Within HISS + transition-state theory with r²SCAN prefactors, interstitial H in amorphous InGaZnO4 (168-atom sample no. 4) (remark: a learned potential made the glass; the activation energy is too high, to judge by measurements) is found to have a log₁₀(D / cm² s⁻¹) in charge state +1 at 100 °C of -22.3, a log₁₀(D / cm² s⁻¹) in charge state +1 at 200 °C of -17.7, a log₁₀(D / cm² s⁻¹) in charge state +1 at 300 °C of -14.7 and a log₁₀(D / cm² s⁻¹) in charge state +1 at 400 °C of -12.5.